Compound & Symmetry & System & Theory & Result \\
\hline
WSeTe & P$\bar{6}$m2, hexagonal & ε$_{biax}$ = +3% in the (0001) plane, all other strains zero & GLLB-SC & theoretical energy gap 0.48 eV \\
Zn$_2$InAl$_3$O$_8$ & R$\bar{3}$m, rhombohedral & - & PBE0@PBE & theoretical energy gap 5.28 eV \\
Pb$_3$HfTi$_2$O$_9$ & P4mm, tetragonal & - & hybrid DFT (HSE06) & theoretical energy gap 3.07 eV \\
CdHg$_2$Zn$_3$O$_6$ & Cm, monoclinic & +3% biaxial strain parallel to (100) & TPSS & volume 14.9 Å^3/atom \\